When substitutional vanadium on the Al site in α-Al₂O₃ (charge state +2, free-carrier scattering neglected, directionally averaged) is calculated with r2SCAN + T-matrix and Boltzmann transport (remark: this method missed its lab check on dopants that give free carriers; the defect's scattering is probably a little low), the phonon thermal conductivity at 300 K and a defect density of 1 × 10¹⁷ cm⁻³ is 39.5 W/m-K, the κL at 300 K with 1 × 10¹⁸ defects/cm³ is 39.4 W/m-K, the lattice thermal conductivity at 300 K for a defect concentration of 1 × 10¹⁹ cm⁻³ is 38.5 W/m-K, the lattice thermal conductivity κL (300 K, 1e20 defects/cm³) is 32.4 W/m-K and the κL at 300 K with 1 × 10²¹ defects/cm³ is 19.0 W/m-K.
We ran hybrid DFT (HSE06) on Be on Ga's site next to Mg on Ga's site in wurtzite GaN in P63mc (charge -1, spin 1/2, about C1 symmetry, nucleus: N with 1 Be at 1.83 Å, 2 Ga at 1.96 to 1.97 Å and 1 Mg at 2.21 Å, with the most spin) and found that its p-projected spin magnetization within the atom's PAW sphere is 0.456 electrons.
We ran transition-state theory on RPBE//r2SCAN+rVV10 on the etch step (*O)2SiF2 + HF(g) → (*O)SiF3 + *OH (HF breaking the Si-O back bond, with a neighbouring group of the surface as the proton's relay; once the site has reacted with 1 HF) on α-cristobalite SiO2(101) with 4.9 NH2 per nm² (1.63 nm² cell) (remark: r2SCAN+rVV10 missed its lab check on barriers; the surface is metastable, as it has a lower form) and found that its log10 of the rate of passage through the TS in s⁻¹ per free site from the gas-phase reactant at 1 Torr and 25 °C is -7.2, its log10 of the rate of passage through the TS in s⁻¹ per free site from the gas-phase reactant at 1 Torr and 250 °C is -3.4, its log10 of the rate of passage through the TS in s⁻¹ per free site from the gas-phase reactant at 1 Torr and 600 °C is -1.3, its log10(k/s⁻¹) for barrier crossing from the adsorbed state at 25 °C is -3.0, its log10(k/s⁻¹) for barrier crossing from the adsorbed state at 250 °C is 3.2 and its log10(k/s⁻¹) for barrier crossing from the adsorbed state at 600 °C is 6.6.
When an O atom (neighbours Ga at 1.82 Å (which has 4 O), Ga at 1.85 Å (4 O), Ga at 1.95 Å (5 O)) in a-GaZnO (Ga:Zn = 5:1) (quenched, defect-free, sample ID 1, 1 eV broadening applied, energy calibrant: measured ZnO peak) is calculated with LAK with a full core hole on r2SCAN geometries (remark: not checked against measurements; a learned potential made the glass), the X-ray absorption cross-section σ at O K-edge peak 1 of 4 is 1.37 Mb, the X-ray absorption cross-section σ at the 2nd of 4 O K-edge peaks is 0.91 Mb, the photoabsorption cross-section σ at the 3rd of 4 O K-edge peaks is 0.69 Mb and the oxygen K-edge X-ray absorption cross section at peak 4 of 4 is 0.37 Mb.
We ran hybrid DFT (HSE06) on an In dangling bond (backed by two P and one O) with Si in place of the In near the interface of Al2O3 on In-terminated InP(001) (0.4 Å into InP from interface 1 (cation-terminated top (001) face of InP, in contact with Al₂O₃)) (remark: one site in one model; the defect moves or rebonds away from this site; this method missed its lab check) and found that its Et − Ev (+2/+1), InP is 0.83 eV.
When the reaction ScCp3* → ScCp2* + (Cp)* on Sc/Si-terminated ScSi(010) (axes c < a < b) is calculated with harmonic transition-state theory on r2SCAN+rVV10//rev-vdW-DF2 (remark: the same calculation in rev-vdW-DF2 missed its lab check on barriers; only an estimate, as no saddle converged), the log10 of the backward rate constant in site⁻¹ s⁻¹ at 300 °C and unit coverages is 2.6 and the log10 of the reaction probability per incident gas molecule at 300 °C is 0.0.
When an O atom (bonded to 3 In and 1 Zn; 3.00 Å from the defect) at interstitial H (charge +1; as a hydroxyl; nearest metals Zn at 2.4 Å, In at 2.6 Å, In at 2.8 Å, In at 2.8 Å and In at 3.4 Å) in a-InZnO (In:Zn = 2:1) is calculated with HSE06 on r2SCAN geometries (remark: such values missed their lab check; a learned potential made the glass; includes a lasting rearrangement of the glass), the ¹⁷O quadrupole coupling constant (C_Q) is -2.94 MHz.
When polar orthorhombic (Pca21) ZrO₂ with Ti on 12.5% of the cation sites ((001) film with εxx = εyy = 0% in the film plane, one Zr₂₈Ti₄O₆₄ SQS supercell, homogeneous reversal, former spacer layers carrying the polarization afterwards and former polar layers acting as spacers) is calculated with HSE06 on r2SCAN+rVV10 geometries (remark: not checked against measurements), the ΔEsw (switching barrier) is 24.4 meV per formula unit.
We ran LDA + Kubo-Greenwood on PBEsol geometries on randomly placed Al vacancies in CoAl in Pm-3m (6.1 per 100 lattice sites, or 12% of the Al sites, begun with parallel moments, atoms at rest, averaged over directions) (remark: not fully relaxed) and found that its residual resistivity ρ_↑ of the spin channel parallel to the initial magnetic moments is 84 uOhm cm and its ρ0↓ (↓ = spin antiparallel to the starting moments) is 130 uOhm cm.
We ran DFT (r2SCAN) on Zn₂SnO₄ (P₄₁₂₂) doped to 1.5×10²¹ cm⁻³ with Ge on the Sn sublattice (12.5% of sites) (neutral dopants in a periodic supercell, undoped r2SCAN lattice parameters, without SOC) (remark: not checked against measurements) and found that its energy shift of the top of the valence band on doping, with the cores of the host atoms lined up is 0.008 eV, its unfolded weight at the valence band edge Ev is 98 %, its Ge contribution to the valence band maximum is 0.1 %, its doping-induced conduction band edge shift (aligned at the host cores) is -0.018 eV, its CBM spectral weight is 100 % and its Ge share of the CB edge is 3.0 %.
When a Ga atom (bonded to 4 O; 2.83 Å from the defect) at an O vacancy (charge 0; the missing O was bonded to 1 Ga and 2 Zn; nearest metals Zn at 1.3 Å, Ga at 1.6 Å, Ga at 2.8 Å, Zn at 2.9 Å and Zn at 3.4 Å) in amorphous In-Ga-Zn oxide (In:Ga:Zn = 1:3:6) is calculated with HSE06 on r2SCAN geometries (remark: such values missed their lab check; a learned potential made the glass), the nuclear quadrupole coupling constant C_Q of ⁷¹Ga is 11.6 MHz.
When a surface O atom (bonded to 2 Zr, and to Ti of the adsorbate; level with the adsorbate-free surface's top heavy atom; one of 2 alike) beside reacted TiI4 (split into I3Ti (on O and Zr) and I (on Zr)) on bare monoclinic ZrO2(-111) (coverage 0.75 per nm²) is calculated with HSE06 ΔSCF on r2SCAN+rVV10 geometries (remark: its lab check passed, but had no case like this; other products may be lower), the O 1s core-level binding energy (CLBE, from the surface's pre-adsorption vacuum level, aligned to one measured peak) is 535.52 eV and the EB(O 1s) − EB(substrate O 1s) is 0.34 eV.
We ran binary-encounter-Bethe (BEB) theory on G0W0 levels//ωB97X-D3(BJ) on gaseous WO2Br2 (name: dibromodioxotungsten) (remark: not checked against measurements) and found that its total electron-impact ionization cross section at 100 eV is 14.5 Å², its total electron-impact ionization cross section at 200 eV is 11.6 Å², its total electron-impact ionization cross section at 500 eV is 6.90 Å² and its total electron-impact ionization cross section at 1000 eV is 4.20 Å².
We ran TASK on a vacant O site near the amorphous HfO₂/monolayer WSe₂ interface (layer: amorphous HfO₂, distance from interface 1: 5.2 Å, bonded atoms: 4 Hf) (remark: one site in one model; a metastable level in HSE06; a nearby site is lower; a lower state of another sort isn't counted; a lower structure may be missing; the same calculation in HSE06 missed its lab check) and found that its Et − EV (+2/+1, ML WSe₂) is 1.32 eV.
We ran DFT (r2SCAN) on the Si-Si pair (Si_Al–Si_Al) in aluminum nitride AlN (charge 0, C1 but nearly Cs symmetry, local vibrational mode: the highest of 2, mainly a stretch of N-Si) (remark: may lie within the host's longitudinal optical band) and found that its harmonic vibrational frequency is 919 cm^-1 and its harmonic vibrational frequency ω after ²⁸Si-to-³⁰Si isotopic substitution of the defect's two Si atoms is 913 cm^-1.
When the vacancy-Hf pair (V_Ga–Hf_Ga) in monoclinic Ga₂O₃ (Ga sites: CN = 4 to O, d_avg = 1.84 Å, and CN = 4 to O, d_avg = 1.84 Å, M = 2 μB (q = 0), 1 μB (q = -1)) is calculated with hybrid DFT (HSE06) (remark: it has rearranged away from the named sites; one charge is never the lowest (negative U); such energies were too low in their lab check), the vertical photoluminescence energy for electron capture at charge 0 is 1.04 eV and the vertical photoionisation energy for electron release from charge state -1 is 3.58 eV.